Calculated properties

Ge on Si's site near the interface of SiO2 on Si0.5Ge0.5(001) strained to Si, 5.8 Å into the amorphous SiO2 from interface 1, at a site bonded to 4 O by r2SCAN meta-GGA (remark: one site in one model; shallow levels aren't counted) => equilibrium defect charge state across the full band gap of Si$_{0.5}$Ge$_{0.5}$ 0.00 e
(0001)-oriented wurtzite-phase ZnO, surface-hydroxylated to 5.6 bridging OH groups/nm², surface Zn atom (bonded to 3 O, and to N of the adsorbate; 1.2 Å below the adsorbate-free surface's top heavy atom) beside intact adsorbed SiMe3(NMe2), coverage = 0.92/nm2 by r²SCAN on r²SCAN+rVV10 geometries (remark: the slab has an unscreened polarization field; a bond of the surface opens) => Q$_{Bader}$ of Zn (ground state) 1.26 e, final-state partial charge on Zn from Bader analysis, including the charge of the core hole 1.81 e
ordered AlSb$_{0.75}$As$_{0.25}$ (P-43m), interstitial Ag, ordered alloy by HSE06 hybrid DFT (remark: a lower state may be missing; spin-orbit coupling matters here, and is left out; a less sure level; may be too deep; less sure for a partly filled d or f shell; this method missed its lab check) => (+/0) defect level above the top of the valence band 1.39 eV, (+/0) defect level below the bottom of the conduction band 0.03 eV
Si(100)-(2×1):H with H–Si–Si–H dimers, surface Si atom (bonded to H and 2 Si, and to N of the adsorbate; 0.1 Å above the adsorbate-free surface's top heavy atom) beside intact adsorbed NH2, coverage = 0.85/nm2 by r²SCAN ΔSCF on r²SCAN+rVV10 geometries (remark: its lab check passed, but had no case like this; at best metastable, as a reacted form is lower; a bond of the surface opens) => binding energy E$_{b}$ of the silicon 2p3/2 level with respect to the vacuum level of the surface without adsorbates (calibrated to one measured line) 104.57 eV, Si 2p3/2 binding energy shift relative to the substrate peak 0.73 eV, Si 2p3/2 initial-state shift vs. the substrate line 0.16 eV, screening component of the substrate-referenced silicon 2p3/2 binding-energy shift 0.57 eV
bixbyite In2O3 (Ia-3), Zn on In's site next to a vacancy of In, on the In site with 6 O neighbours at a mean 2.18 Å and the In site with 6 O neighbours at a mean 2.19 Å, net spin 2 μB at charge 0 and 1 μB at charge -1 by HSE06 hybrid DFT (remark: the carrier changes its orbital on the way; the host also self-traps holes; from an extrapolated curve; such barriers missed their lab check, and real ones can be far lower) => classical hole trapping barrier from configuration-coordinate potential energy curves, defect charge -1 before capture 0.01 eV, ΔE$_{b}$ for h⁺ capture (Marcus), initial charge state -1 0.00 eV
gas-phase ligand-exchange reaction InF3 + SnCl4 → InClF2 + SnCl3F by PW6B95-D3(BJ) on a saddle from the learned potential OrbMol-v2 (remark: not checked against measurements; DFT didn't confirm this saddle) => electronic energy of the transition state for step 2 of 2 on the singlet pathway relative to the separated reactants -91.7 kJ/mol
the gas-phase protolysis Sc(NH2)2Br + NH3 → Sc(NH2)3 + HBr by ωB97X-D3(BJ) => newly formed Sc–N bond distance in product 1 2.00 Å, first-product Mayer bond order for the newly created Sc–N bond 0.96, first product's Hirshfeld charge on scandium 0.76 e, interatomic distance R(H-Br) of the newly created bond in the second product 1.42 Å, Mayer bond index for the H-Br bond formed in the second product 0.99
ordered Mg$_{0.125}$Zn$_{0.875}$Se (F-43m), interstitial Cu, chemically ordered alloy, growth conditions giving the lowest formation energy, Δμ(Cu) = 0 eV with respect to elemental Cu by r²SCAN with HSE06 band edges (remark: a lower state may be missing; not checked against measurements) => E$_{f}$(q = +1, E$_{F}$ = E$_{VBM}$) -0.03 eV, E$_{f}$(q = -1, E$_{F}$ = E$_{VBM}$) 5.42 eV, E$_{form}$ (E$_{F}$ at midgap) 1.22 eV
amorphous SiO$_{2}$ surface with 4.1 OH groups per square nanometer, reaction O-H* + O-Zr(NEt2)3* → (O)2Zr(NEt2)2* + HNEt2 (later ligand exchange; following O-H* + Zr(NEt2)4 → O-Zr(NEt2)3* + HNEt2; the grafted Zr is bonded to one O of the surface), cell area 1.45 nm² by r²SCAN+rVV10 (remark: may be largely strain; one patch of a glass that a learned potential made) => calculated final-state band gap E$_{g}$ of the thin slab (with surface states, without any gas-phase product) 3.91 eV
O atom in an interstitial position near the boundary between orthorhombic Hf$_{0.5}$Zr$_{0.5}$O$_{2}$(100) and amorphous SiO$_{2}$, 0.1 Å into the orthorhombic Hf0.5Zr0.5O2 from interface 1, bonded to 2 Hf + 1 Zr at charge +1, bonded to 1 Hf + 1 Si + 1 Zr at charge -2 by HSE06 hybrid DFT (remark: one site in one model; a metastable level; the defect moves or rebonds away from this site; this method missed its lab check) => E$_{t}$ − E$_{V}$ (0/-1, o-Hf$_{0.5}$Zr$_{0.5}$O$_{2}$) 2.71 eV, ε(0/-1) below the CBM of orthorhombic Hf$_{0.5}$Zr$_{0.5}$O$_{2}$ 2.85 eV, 0/-1 trap level above the valence band edge of amorphous SiO$_{2}$ 3.31 eV, conduction band minimum of amorphous SiO$_{2}$ minus the (0/-1) charge transition level 4.17 eV, E$_{t}$ − E$_{V}$ (-1/-2, o-Hf$_{0.5}$Zr$_{0.5}$O$_{2}$) 1.53 eV, ε(-1/-2) below the CBM of orthorhombic Hf$_{0.5}$Zr$_{0.5}$O$_{2}$ 4.04 eV
single Cu-for-Ta substitution 3.3 Å deep in the N-terminated ε-TaN(10-11) slab by rev-vdW-DF2 => Cu–Ta nearest-neighbour distance 2.82 Å
B diffusion along the Σ3(112)[1-10] symmetric tilt GB in fcc Rh by DFT (PBEsol) (remark: the same calculation in r2SCAN missed its lab check) => segregation energy from the Rh lattice interior, most stable bulk site as reference (negative = stable segregation) -1.25 eV
bare Ru(0001) surface, band of the C-C stretch of CH3 bonded to C (mixed with the symmetric N-C stretch of CH bonded to two C and N; Ru-N stretch of N bonded to two C and Ru; the 4th highest in wavenumber of 4 such; one mode per cell) at the reacting site after the step SiH3(NiPr2) → SiH3* + NiPr2*, 1.0 nm² surface cell by DFT (PBEsol) (remark: not checked against measurements; the product may have lower forms) => IR intensity per cell from the dynamic dipole normal to the surface 3.8 km/mol
amorphous In-Zn-O with In:Zn = 1:3, In atom (bonded to 5 O at 2.05 to 2.24 Å), melt-quench model no. 6, without defects by HSE06 on r²SCAN geometries (remark: such values missed their lab check, which had only other elements; a learned potential made the glass; the sign means little, as η is near 1) => C_Q(¹¹⁵In) 124 MHz
W(CO)$_{6}$/a-Al$_{2}$O$_{3}$ (7.2 F nm⁻²), molecularly adsorbed at 0.90 per nm² by r²SCAN+rVV10 (remark: not checked against measurements; one small patch, and a learned potential made the glass; the surface is metastable, as it has a lower form) => ΔE$_{ads}$ (negative means binding) -0.97 eV
the reaction Cu(dmap)2(g) → Cu(s) + Hdmap(g) + CH3N(CH3)CH2C(CH3)O(g), Hdmap: 1-dimethylamino-2-propanol, dmap: 1-dimethylamino-2-propoxide by optB88-vdW//rev-vdW-DF2 (remark: this method missed its lab check, putting depositions too far uphill) => electronic contribution to the reaction energy -0.47 eV, ΔG at 200 °C with each gas at 1 bar -1.58 eV, ΔG at 300 °C with each gas at 1 bar -1.80 eV, ΔG at 400 °C with each gas at 1 bar -2.01 eV
RuTi (Pm-3m), Ni diffusion via vacancies, substitutional on the Ru site, paired with V_Ru by r2SCAN meta-GGA => nickel Bader net charge in the minimum-energy state -1.21 e, μ(Ni) in the lowest-energy state 0.62 Bohr magnetons, relaxation volume Ω$_{rel}$ of the lowest-energy state -5.4 Å3, closest Ni-Ti contact in the lowest-energy structure 2.63 Å, closest Ni-Ru contact in the lowest-energy structure 3.01 Å
first-order saddle point on the gas-phase ligand-exchange pathway from HfH$_{2}$F$_{2}$ + SiH$_{4}$ to HfH$_{3}$F + SiH$_{3}$F, on the singlet potential energy surface by ωB97X-D3(BJ) => length of the forming Si–F bond 1.79 Å, Mayer bond order of the forming Si-F bond 0.66
Si–Si bond cleavage by water in the Si cluster model SiH$_{2}$(SiH$_{3}$)-SiH$_{3}$ in the aqueous phase, adduct-free direct route in pure H₂O, 6 explicit waters in addition to the reactants by ωB97M-V/SMD//B3LYP-D4 (remark: this method missed its lab check) => electronic energy of the pre-reaction complex with respect to the separated reactants -20.0 kJ/mol, electronic energy of the first transition state relative to the separated reactants (Si-O forms, Si-Si breaks and 2 H transfers) 78.9 kJ/mol, electronic energy of the reaction intermediate (bond broken, new group bound to the centre) relative to the isolated reactants 72.1 kJ/mol, ΔE(TS2, H transfer) relative to separated reactants 77.5 kJ/mol, electronic energy change from the isolated reactants to the product complex -78.8 kJ/mol
a P vacancy near the interface of HfO2 on In-terminated InP(001), 4.9 Å into the InP from interface 2, the lower cation-terminated (001) face of InP against HfO2, at a site bonded to 4 In by HISS (remark: one site in one model; the same calculation in HSE06 missed its lab check) => E(+1/-1) − E$_{V}$, with E$_{V}$ of InP 1.15 eV
the reaction CH3CH2I* → CH3CHI* + H* on Ir(111) precovered with 1.9 (MeCp) per nm², 1.61 nm² cell by harmonic transition-state theory on r²SCAN+rVV10//rev-vdW-DF2 (remark: the same calculation in rev-vdW-DF2 missed its lab check on clean surfaces' barriers; the barrier may be too high, as the path starts above the reactants' lowest state; any barrier to entering the layer is left out) => log10 γ (reaction probability per gas-phase collision with the surface, no blocking by the layer, 300 °C) -2.2
MoCl$_{4}$ adsorbed on Mo(321) already carrying 12.6 NH adsorbates per square nanometre, supercell area of 1.11 nm² by RPBE//rev-vdW-DF2 (remark: the same calculation in rev-vdW-DF2 missed its lab check on clean surfaces; it may split as it lands) => binding energy to the surface (negative if bound) -2.72 eV
Si$_{2}$H$_{6}$ adsorbed on Si$_{0.5}$Ge$_{0.5}$(100) with OH on the Si and H on the Ge of each dimer, on alternate sides of the row, coverage 0.82 per nm², reacted: split into SiH3 (on Si) and SiOH4 (with OH from the surface, unbound), 1 Si-Si bond opened by r²SCAN+rVV10 (remark: not checked against measurements; one random arrangement of the alloy; other products may be lower) => reactive adsorption energy from the gas (negative if exothermic) -0.84 eV
amorphous In-Zn-O with In:Zn = 1:2, O atom (bonded to 2 In and 2 Zn; to 2 In and 3 Zn without the defect; 2.87 Å from the defect) at an O vacancy holding two H (charge 0; as two H on metals; the missing O was bonded to 2 In and 2 Zn; nearest metals In at 2.1 Å, Zn at 2.2 Å, Zn at 2.4 Å, In at 2.8 Å and Zn at 3.0 Å) by HSE06 on r²SCAN geometries (remark: such values missed their lab check; a learned potential made the glass; includes a lasting rearrangement of the glass) => C_Q(¹⁷O) 1.78 MHz
rutile GeO2 (P42/mnm), Cu on Ge's site, charge 0, spin 3/2, about Cs symmetry, nucleus: O with 2 Ge at 1.85 Å and 1 Cu at 1.95 Å, 1.95 Å from the atom with the most spin, mean of 2 alike by PBEsol on HSE06 geometries (remark: not a gapped ground state in this method) => ¹⁷O A$_{iso}$ -27.9 MHz, anisotropic part b of the ¹⁷O hyperfine interaction (A∥ = a$_{iso}$ + 2b) -6.32 MHz, ¹⁷O quadrupolar coupling constant C$_{Q}$ 7.92 MHz, Voronoi spin population of the atom 0.144 electrons
Co (Fm-3m), foreign Sn atom on the (111) crystal face, unreconstructed vicinal (332) surface, close-packed B-type steps (triangular microfacet), terrace width 11.3 Å, Sn adatom in an fcc hollow site on the terrace, one per 7.3 Å of step length by DFT (PBEsol) => atomic magnetic moment of tin 0.1 Bohr magnetons
Ti(N(CH3)2)2Cl2 adsorbed on Al-terminated Al3Ti(110) precovered with 17.1 H per nm², supercell area of 1.4 nm² by r²SCAN+rVV10//rev-vdW-DF2 (remark: the same calculation in rev-vdW-DF2 missed its lab check on clean surfaces; the layer rearranges into a higher form than its reference, and a lower one may exist; the search may have missed a lower arrangement of the layer) => binding energy to the surface (negative if bound) -1.54 eV, adsorption energy penalty vs. the clean surface (positive = weaker binding) 0.77 eV
4H-SiC (P63mc), N on C's site next to P on C's site, in its lowest form at each charge by HSE06 hybrid DFT (remark: its two charges lie on unlike sites or axes; a charge isn't stable at this strain; not checked against measurements) => thermodynamic transition level ε(+1/0) relative to the valence band maximum under +2% biaxial strain in the (001) plane 2.322 eV
amorphous In-Ga-O with In:Ga = 2:1, In atom (bonded to 5 O; 3.93 Å from the defect) at interstitial H (charge +1; as a hydroxyl; nearest metals In at 2.5 Å, In at 2.7 Å, In at 2.7 Å, In at 2.8 Å and In at 2.9 Å) by r2SCAN meta-GGA (remark: not checked against measurements; a learned potential made the glass; without the cell's charged background, about 0.2 eV higher per unit of positive charge; with the core hole its sign may differ) => In 1s binding energy shift in the initial-state approximation, relative to the In mean in the pristine film 0.25 eV, initial-state chemical shift of the In 1s XPS binding energy from the same atom's defect-free value 0.05 eV
surface-bound CH$_{3}$CCHCCH$_{2}$ on aluminum-terminated NiAl(100) by rev-vdW-DF2 (remark: this method missed its lab check) => formation energy referenced to gas-phase CH$_{4}$ and H$_{2}$ 3.75 eV
GaN:Sn (P6₃mc) with [Sn] = 6.1×10²⁰ cm⁻³ (1.39% of N sites), neutral dopants in a periodic supercell, undoped r2SCAN lattice parameters, without SOC by LAK on r²SCAN geometries (remark: not checked against measurements) => calculated mean energy of the majority-spin Sn p level in the gap relative to the VBM 1.23 eV, calculated lowest energy of the majority-spin Sn p-like state in the forbidden gap, measured from the valence-band maximum 1.14 eV, calculated top of the majority-spin Sn p impurity band in the band gap, measured from the valence band maximum 1.29 eV, electron occupancy of the spin-up (majority) Sn p level in the gap 100 %, localisation on Sn of the majority-spin Sn p defect level in the gap 34 %
rhombohedral Sb$_{2}$Te$_{3}$ (R-3m), substitutional Ca on the Sb site by r²SCAN+rVV10 => Q$_{Bader}$(Ca), q = -1 1.42 e